Simulation summary

Crystal; Space group; System; Functional; Remark; Result
ordered In0.25Al0.75As; P-43m; palladium at the indium position (Pd_In), an ordered alloy; r2SCAN with HSE06 band edges; -; "0–0 transition energy for electron capture starting from charge state 0 1.20 eV; lattice reorganization energy λ (e⁻ capture, initial q = 0) 0.17 eV; mean phonon energy of the q → q − 1 electron-capture transition with q = 0 29 meV; lower limit of the Huang-Rhys parameter for electron capture at q = 0 6.0; configuration-coordinate crossing-point barrier for electron capture by the 0 charge state 1.51 eV; emission linewidth at 300 K for electron capture by the 0 charge state 0.23 eV"
ordered Hf0.5Zr0.5O2; Cmmm; copper at the zirconium position (Cu_Zr); r2SCAN with HSE06 band edges; this method missed its lab check on levels; "0–0 transition energy for electron capture starting from charge state -1 3.35 eV; lattice reorganization energy λ (e⁻ capture, initial q = -1) 0.86 eV; mean phonon energy of the q → q − 1 electron-capture transition with q = -1 67 meV; lower limit of the Huang-Rhys parameter for electron capture at q = -1 12.8; configuration-coordinate crossing-point barrier for electron capture by the -1 charge state 1.82 eV; emission linewidth at 300 K for electron capture by the -1 charge state 0.61 eV"
ordered In0.5Al0.5P; P-4m2; carbon at the indium position (C_In); DD-RSH-CAM; "a charge may not be stable; this method missed its lab check on levels"; "ZPL energy for hole capture by the 0 charge state 1.45 eV; dFC (hole capture, initial charge state 0) 0.92 eV; mean phonon energy of the q → q + 1 hole-capture transition with q = 0 16 meV; Huang–Rhys factor (lower bound) for hole capture in the 0 charge state 58.0; classical activation energy for non-radiative capture of a hole by the defect with charge 0 0.08 eV; vertical emission energy for radiative hole capture by the 0 state 0.53 eV"
boron nitride; F-43m; gold at the boron position (Au_B); HSE06; -; "0–0 transition energy for electron capture starting from charge state 0 3.12 eV; lattice reorganization energy λ (e⁻ capture, initial q = 0) 0.45 eV; mean phonon energy of the q → q − 1 electron-capture transition with q = 0 122 meV; lower limit of the Huang-Rhys parameter for electron capture at q = 0 3.7; configuration-coordinate crossing-point barrier for electron capture by the 0 charge state 3.99 eV; emission peak energy for radiative electron capture in charge state 0 2.67 eV"
alpha-MoO3; Pnma; interstitial Cu; r2SCAN+rVV10 with HSE06 band edges; a lower state may be missing; "ZPL energy for hole capture by the +1 charge state 1.85 eV; dFC (hole capture, initial charge state +1) 0.84 eV; mean phonon energy of the q → q + 1 hole-capture transition with q = +1 60 meV; classical activation energy for non-radiative capture of a hole by the defect with charge +1 0.30 eV; 300 K emission peak width (FWHM) for capture of a VBM hole by the +1 charge state 0.58 eV"
ordered Ga0.75Al0.25P; P-43m; cerium at the gallium position (Ce_Ga), an ordered alloy; r2SCAN with HSE06 band edges; not checked against measurements; "0–0 transition energy for electron capture starting from charge state +1 1.84 eV; lattice reorganization energy λ (e⁻ capture, initial q = +1) 0.23 eV; mean phonon energy of the q → q − 1 electron-capture transition with q = +1 28 meV; configuration-coordinate crossing-point barrier for electron capture by the +1 charge state 2.75 eV; emission linewidth at 300 K for electron capture by the +1 charge state 0.27 eV"
ZrSiO4; I41/amd; C on Zr's site; HSE06; -; "ZPL energy for hole capture by the -1 charge state 4.01 eV; dFC (hole capture, initial charge state -1) 2.56 eV; mean phonon energy of the q → q + 1 hole-capture transition with q = -1 99 meV; Huang–Rhys factor (lower bound) for hole capture in the -1 charge state 26.0; classical activation energy for non-radiative capture of a hole by the defect with charge -1 0.20 eV; vertical emission energy for radiative hole capture by the -1 state 1.45 eV"
ordered In0.25Al0.75P; P-43m; iridium at the indium position (Ir_In), an ordered alloy; DD-RSH-CAM; -; "ZPL energy for hole capture by the -1 charge state 1.44 eV; dFC (hole capture, initial charge state -1) 0.26 eV; mean phonon energy of the q → q + 1 hole-capture transition with q = -1 38 meV; Huang–Rhys factor (lower bound) for hole capture in the -1 charge state 6.9; classical activation energy for non-radiative capture of a hole by the defect with charge -1 1.36 eV; vertical emission energy for radiative hole capture by the -1 state 1.18 eV"
MgZnSe2; P-4m2; interstitial P, an ordered alloy; HSE06; "a lower state may be missing; a charge may not be stable; this method missed its lab check on levels"; "ZPL energy for hole capture by the 0 charge state 1.54 eV; dFC (hole capture, initial charge state 0) 1.45 eV"
hafnon (hafnium silicate); -; gold at the silicon position (Au_Si); HSE06; -; "ZPL energy for hole capture by the -2 charge state 3.72 eV; dFC (hole capture, initial charge state -2) 1.11 eV; mean phonon energy of the q → q + 1 hole-capture transition with q = -2 63 meV; classical activation energy for non-radiative capture of a hole by the defect with charge -2 1.52 eV; vertical emission energy for radiative hole capture by the -2 state 2.60 eV; 300 K emission peak width (FWHM) for capture of a VBM hole by the -2 charge state 0.68 eV"
Mg3CdTe4; P-43m; interstitial O, an ordered alloy; HSE06; "a lower state may be missing; this method missed its lab check on levels"; "0–0 transition energy for electron capture starting from charge state +1 2.59 eV; lattice reorganization energy λ (e⁻ capture, initial q = +1) 0.47 eV; mean phonon energy of the q → q − 1 electron-capture transition with q = +1 36 meV; configuration-coordinate crossing-point barrier for electron capture by the +1 charge state 2.39 eV; emission peak energy for radiative electron capture in charge state +1 2.12 eV; emission linewidth at 300 K for electron capture by the +1 charge state 0.39 eV"
ordered Mg0.125Zn0.875Se; F-43m; barium at the magnesium position (Ba_Mg), an ordered alloy; DD-RSH-CAM; -; "0–0 transition energy for electron capture starting from charge state +1 2.67 eV; lattice reorganization energy λ (e⁻ capture, initial q = +1) 0.40 eV; mean phonon energy of the q → q − 1 electron-capture transition with q = +1 17 meV; configuration-coordinate crossing-point barrier for electron capture by the +1 charge state 3.19 eV; emission peak energy for radiative electron capture in charge state +1 2.27 eV; emission linewidth at 300 K for electron capture by the +1 charge state 0.35 eV"
YAl3N4; Cm; silver at the yttrium position (Ag_Y), an ordered alloy; DD-RSH-CAM; -; "0–0 transition energy for electron capture starting from charge state 0 2.36 eV; lattice reorganization energy λ (e⁻ capture, initial q = 0) 0.57 eV; mean phonon energy of the q → q − 1 electron-capture transition with q = 0 67 meV; lower limit of the Huang-Rhys parameter for electron capture at q = 0 8.5; configuration-coordinate crossing-point barrier for electron capture by the 0 charge state 1.41 eV; emission peak energy for radiative electron capture in charge state 0 1.79 eV"
lead zirconate; Pbam; cobalt in an interstitial position (Co_i); r2SCAN with HSE06 band edges; a lower state may be missing; "ZPL energy for hole capture by the +1 charge state 2.21 eV; dFC (hole capture, initial charge state +1) 1.26 eV; 300 K emission peak width (FWHM) for capture of a VBM hole by the +1 charge state 0.68 eV"
Si2CN4; Aea2; interstitial Ni; HSE06; "a lower state may be missing; this method missed its lab check on levels"; "ZPL energy for hole capture by the 0 charge state 3.31 eV; dFC (hole capture, initial charge state 0) 1.76 eV; mean phonon energy of the q → q + 1 hole-capture transition with q = 0 75 meV; classical activation energy for non-radiative capture of a hole by the defect with charge 0 0.34 eV; vertical emission energy for radiative hole capture by the 0 state 1.55 eV; 300 K emission peak width (FWHM) for capture of a VBM hole by the 0 charge state 0.91 eV"
ferroelectric lithium niobate; R3c; iron at the lithium position (Fe_Li); HSE06; this method missed its lab check on levels; "ZPL energy for hole capture by the +1 charge state 3.18 eV; dFC (hole capture, initial charge state +1) 1.03 eV; mean phonon energy of the q → q + 1 hole-capture transition with q = +1 74 meV; Huang–Rhys factor (lower bound) for hole capture in the +1 charge state 14.0; classical activation energy for non-radiative capture of a hole by the defect with charge +1 1.12 eV; vertical emission energy for radiative hole capture by the +1 state 2.15 eV"
Al7BN8; Cm; nickel at the boron position (Ni_B), an ordered alloy; r2SCAN with HSE06 band edges; this method missed its lab check on levels; "0–0 transition energy for electron capture starting from charge state 0 2.97 eV; lattice reorganization energy λ (e⁻ capture, initial q = 0) 0.59 eV; mean phonon energy of the q → q − 1 electron-capture transition with q = 0 87 meV; lower limit of the Huang-Rhys parameter for electron capture at q = 0 6.8; configuration-coordinate crossing-point barrier for electron capture by the 0 charge state 2.38 eV; emission linewidth at 300 K for electron capture by the 0 charge state 0.55 eV"
Bi3SbTe6; R-3m; molybdenum in an interstitial position (Mo_i), an ordered alloy; r2SCAN+rVV10 with HSE06 band edges; "a lower state may be missing; a charge may not be stable; this method missed its lab check on levels"; "ZPL energy for hole capture by the +2 charge state 0.43 eV; dFC (hole capture, initial charge state +2) 0.45 eV; mean phonon energy of the q → q + 1 hole-capture transition with q = +2 12 meV; Huang–Rhys factor (lower bound) for hole capture in the +2 charge state 39.3; classical activation energy for non-radiative capture of a hole by the defect with charge +2 0.00 eV"
GaAlSb2; P-4m2; Ta on Ga's site, an ordered alloy; r2SCAN+rVV10 with HSE06 band edges; -; "0–0 transition energy for electron capture starting from charge state +1 0.80 eV; lattice reorganization energy λ (e⁻ capture, initial q = +1) 0.07 eV; emission linewidth at 300 K for electron capture by the +1 charge state 0.14 eV"
ordered Mg0.5Zn0.5O; Pmc21; niobium at the magnesium position (Nb_Mg), an ordered alloy; DD-RSH-CAM; -; "ZPL energy for hole capture by the +2 charge state 3.62 eV; dFC (hole capture, initial charge state +2) 1.51 eV; mean phonon energy of the q → q + 1 hole-capture transition with q = +2 78 meV; Huang–Rhys factor (lower bound) for hole capture in the +2 charge state 19.4; classical activation energy for non-radiative capture of a hole by the defect with charge +2 0.74 eV; vertical emission energy for radiative hole capture by the +2 state 2.11 eV"
magnesium aluminate spinel; Fd-3m; rhenium at the aluminum position (Re_Al); HSE06; -; "ZPL energy for hole capture by the 0 charge state 4.62 eV; dFC (hole capture, initial charge state 0) 1.09 eV; mean phonon energy of the q → q + 1 hole-capture transition with q = 0 84 meV; Huang–Rhys factor (lower bound) for hole capture in the 0 charge state 13.1; classical activation energy for non-radiative capture of a hole by the defect with charge 0 2.85 eV; vertical emission energy for radiative hole capture by the 0 state 3.53 eV"
ferroelectric LiTaO3; R3c; Au on Ta's site; r2SCAN with HSE06 band edges; a charge may not be stable; "ZPL energy for hole capture by the -1 charge state 2.73 eV; dFC (hole capture, initial charge state -1) 1.07 eV; mean phonon energy of the q → q + 1 hole-capture transition with q = -1 70 meV; Huang–Rhys factor (lower bound) for hole capture in the -1 charge state 15.3; classical activation energy for non-radiative capture of a hole by the defect with charge -1 0.64 eV; 300 K emission peak width (FWHM) for capture of a VBM hole by the -1 charge state 0.69 eV"